First-principles data

- NiRuSi4 (C2/m, no. 12): GGA-PBE volume 14.0 Å³ per atom
- ordered PdSi0.5Ge0.5 (Pmc2_1, no. 26), (010) slab, film 12.3 angstroms in thickness: GGA-PBE work function 4.27 eV
- TiBaGe (P4/nmm, no. 129), indium substitutional on germanium, 12.5% In doping, -1.6% biaxial strain in the (001) plane: GGA-PBEsol density of states within about 0.4 eV of the Fermi level 1.276 states/eV per atom
- ordered Sc0.5Al0.5N (C2/m, no. 12), (010) slab, film 7.6 angstroms in thickness: HSE electron affinity 2.60 eV
- Te, (001) film, about 10 Å thick, with S for the outermost Te: r²SCAN (remark: doubtful) density of states within about 0.2 eV of the Fermi level 0.995 states/eV per atom
- Ni2PdVGe2 (P4mm, no. 99): SevenNet-l3i5 (machine-learned potential) volume 13.5 Å³ per atom
- cubic LaH3, (110) slab, film 5.9 angstroms in thickness: GGA-PBE ionization energy 2.66 eV
- Sb2Se2Te, nanosheet: HSE ionization energy 5.97 eV